DFT results

We ran r2SCAN+rVV10 on the reaction H* + Br* → HBr(g) (recombinative desorption) at neighbouring atoms of two dimers in one row (Ge-H and Sn-Br) on otherwise H-covered Ge(001)-2×1 (2.56 nm² cell) and found that its zero-point energy correction to the reaction energy to the separated products is -0.07 eV.
When TiSi2 (titanium silicide) [Cmcm] (C49 phase (a < c < b setting), uniaxial tensile stress along [001], all other stress components relaxed) is calculated with r2SCAN meta-GGA (remark: past the first instability in r2SCAN), the smallest Christoffel matrix eigenvalue ρv² over all directions at 15% tensile strain is -115.3 GPa and the smallest Christoffel matrix eigenvalue ρv² over all directions at 17.5% tensile strain is -3.9 GPa.
We ran ωB97M-V/SMD//B3LYP-D4 with no outer waters on the aqueous equilibrium [Ga(H2O)6]³⁺ + C5H8NO2⁻ ⇌ [Ga(C5H8NO2)(H2O)4]²⁺ + 2 H2O (ligand, in any protonation state: L-prolinate) (remark: this method missed its lab check; the method's mean absolute error on like measurements is 9.3 log units) and found that its lg K for complex formation at 25 °C is 21.9 and its standard reaction free energy ΔG° at 25 °C is -124.8 kJ mol⁻¹.
We ran PBEsol on r2SCAN geometries on Pd diffusion by exchange with a vacancy in IrSi (iridium silicide) [Pnma] (Ir-substitutional, in a pair with V_Ir, axes chosen so that c > a > b) (remark: the same calculation in r2SCAN missed its lab check; an upper bound) and found that its activation energy of diffusion at a fixed vacancy concentration is 3.05 eV.